Computed values

Calculations on thermal (plasma-free) ALD of Ir on Ir(100), Ir(CH₂CHCH₂)₃ + H₂ chemistry (doses: 10 Pa for 2 s then 100 Pa for 10 s, with 5 s purges) with a mean-field microkinetic model on rev-vdW-DF2 (worse than guessing on published processes) (remark: this model missed its lab check; the model has no sink for the precursor's carbon, so any that stays limits growth; self-limited growth) yield a net number of Ir atoms deposited per unit area per cycle at 300 °C of 0.27 atoms/nm² and a net number of Ir atoms deposited per unit area per cycle at 400 °C of 0.43 atoms/nm².